The (112) surface plane of TcMn4OsZn2C in Pmmm, #47 was studied in r2SCAN, where its workfunction equals 4.77 eV.

The (20-3) surface plane of Ti5O7 in C2/m, #12 was studied in r2SCAN, where its workfunction equals 2.54 eV.

The (111) surface plane of FeCo2B in Pnma, #62 was studied in r2SCAN, where its workfunction equals 4.48 eV.

Within PBEsol, the (20-21) surface plane of ZrN in P63/mmc, #194 is found to have a workfunction of 3.78 eV. Experimentally, ZrN (Fm-3m) has a work function of 3.9 eV.

The (100) surface plane of MoMn in Fd-3m, #227 was studied in r2SCAN, where its workfunction equals 3.74 eV.

The (11-20) surface plane of Ru3B in R-3c, #167 was studied in r2SCAN, where its workfunction equals 4.96 eV.

The (103) surface plane of YCrCoSi2 in P4/nmm, #129 was studied in r2SCAN, where its workfunction equals 3.98 eV.

Within r2SCAN, the (100) surface of Li2Pt5Al in Immm is found to have a workfunction of 4.28 eV.